Simulation summary

Fm-3m SrF2(111) on Pm-3m BaZrO3(100), fit 3
functional: r2SCAN+rVV10 with HSE06 band edges
barrier height for holes going from the film to the substrate: -3.21 eV
barrier height for electrons going from the substrate to the film: 1.18 eV

rhombohedral Al2O3(01-12) on a hexagonal ZnO(10-10) substrate
functional: r2SCAN+rVV10 with HSE06 band edges
barrier height for holes going from the film to the substrate: -1.74 eV
barrier height for electrons going from the substrate to the film: 3.93 eV
experiment: the interface of ZnO with Al2O3: valence band offset 0 eV (in size, ZnO is Al-doped)

orthorhombic CaTiO3(001) on a cubic SiGe(110) substrate
functional: r2SCAN+rVV10 with HSE06 band edges
barrier height for holes going from the film to the substrate: -3.81 eV
barrier height for electrons going from the substrate to the film: -0.887 eV

cubic CaF2(110) on a cubic LaAlO3(110) substrate
functional: r2SCAN+rVV10 with HSE06 band edges
barrier height for holes going from the film to the substrate: -2.85 eV
barrier height for electrons going from the substrate to the film: 1.78 eV

tetragonal ZnF2(100) on a monoclinic MgWO4(010) substrate, fit 2
functional: r2SCAN+rVV10 with HSE06 band edges
barrier height for holes going from the film to the substrate: -1.98 eV
barrier height for electrons going from the substrate to the film: -0.638 eV

cubic ZnTe(110) on a tetragonal AlInAs2(100) [zincblende (110)] substrate
functional: r2SCAN+rVV10 with HSE06 band edges
barrier height for holes going from the film to the substrate: -0.0311 eV
barrier height for electrons going from the substrate to the film: 0.605 eV

I-42m Zr3GeO8(001) on P42/nmc HfO2(001)
functional: r2SCAN+rVV10 with HSE06 band edges
barrier height for holes going from the film to the substrate: 0.000572 eV
barrier height for electrons going from the substrate to the film: -0.589 eV

cubic LiCl(100) on a tetragonal Ag2ZnSnS4(001) substrate, fit 2
functional: r2SCAN+rVV10 with HSE06 band edges
barrier height for holes going from the film to the substrate: -2.92 eV
barrier height for electrons going from the substrate to the film: 3.65 eV

orthorhombic ZnSiN2(010) on a cubic GaP(110) substrate
functional: r2SCAN+rVV10 with HSE06 band edges
barrier height for holes going from the film to the substrate: -1.59 eV
barrier height for electrons going from the substrate to the film: 1.07 eV

F-43m AlAs(110) on I-42d CuGaSe2(101), fit 2
functional: r2SCAN+rVV10 with HSE06 band edges
barrier height for holes going from the film to the substrate: -0.345 eV
barrier height for electrons going from the substrate to the film: 0.272 eV

cubic Li2S(110) on a tetragonal CuInS2(101) substrate, fit 2
functional: r2SCAN+rVV10 with HSE06 band edges
barrier height for holes going from the film to the substrate: -1.24 eV
barrier height for electrons going from the substrate to the film: 1.90 eV

Pnma CaSnO3(001) on Cmce BaSiN2(010)
functional: r2SCAN+rVV10 with HSE06 band edges
barrier height for holes going from the film to the substrate: -3.37 eV
barrier height for electrons going from the substrate to the film: -3.30 eV